DFT results

AuAg₂ (No. 12)
functional: DFT (r2SCAN)
450 nm reflectance: 52 %
550 nm reflectance: 87 %
633 nm reflectance: 90 %
650 nm reflectance: 90 %

In₄Pd₂LaCa (No. 38)
functional: DFT (r2SCAN)
450 nm reflectance: 55 %
550 nm reflectance: 55 %
633 nm reflectance: 53 %
650 nm reflectance: 53 %

Y2AuIn (P4/mmm)
functional: DFT (r2SCAN)
450 nm reflectance: 49 %
550 nm reflectance: 52 %
633 nm reflectance: 53 %
650 nm reflectance: 54 %

CoFe₃ (No. 65)
functional: DFT (r2SCAN)
450 nm reflectance: 52 %
550 nm reflectance: 53 %
633 nm reflectance: 55 %
650 nm reflectance: 55 %

CoPTe (No. 31)
functional: DFT (r2SCAN)
450 nm reflectance: 52 %
550 nm reflectance: 52 %
633 nm reflectance: 52 %
650 nm reflectance: 52 %

YbCeSe₃ (No. 63)
functional: r2SCAN+rVV10
450 nm reflectance: 25 %
550 nm reflectance: 26 %
633 nm reflectance: 28 %
650 nm reflectance: 28 %

Ag₂Fr₃Br₇ (No. 139)
functional: r2SCAN+rVV10
450 nm reflectance: 3 %
550 nm reflectance: 2 %
633 nm reflectance: 14 %
650 nm reflectance: 15 %

Zn₄Cu₂Rh (No. 65)
functional: DFT (r2SCAN)
450 nm reflectance: 61 %
550 nm reflectance: 68 %
633 nm reflectance: 70 %
650 nm reflectance: 70 %

La2MgPd4Ge3 (P-4m2)
functional: DFT (r2SCAN)
450 nm reflectance: 39 %
550 nm reflectance: 49 %
633 nm reflectance: 50 %
650 nm reflectance: 50 %

TlMg₂Li (No. 225)
functional: DFT (r2SCAN)
450 nm reflectance: 79 %
550 nm reflectance: 77 %
633 nm reflectance: 69 %
650 nm reflectance: 68 %

Ca3Cu2Ag4 (C2/m)
functional: DFT (r2SCAN)
450 nm reflectance: 63 %
550 nm reflectance: 72 %
633 nm reflectance: 70 %
650 nm reflectance: 69 %

SnIrCa (No. 129)
functional: r2SCAN+rVV10
450 nm reflectance: 38 %
550 nm reflectance: 45 %
633 nm reflectance: 50 %
650 nm reflectance: 51 %